At the r2SCAN ΔSCF on r2SCAN+rVV10 geometries level, a surface Hf atom (bonded to 6 O, and to O of the adsorbate; 1.8 Å below the adsorbate-free surface's top heavy atom) beside intact adsorbed H2O on hydroxylated monoclinic HfO2(-111), with 2.3 terminal OH and 2.3 bridging OH per nm² (coverage 0.76 per nm²) (remark: its lab check passed, but had no case like this; its calibration, in a metal, may not carry over; less sure for a transition metal in a compound) shows a BE(Hf 4f7/2) relative to E_vac of the surface prior to adsorption (single-line experimental calibration) of 21.48 eV.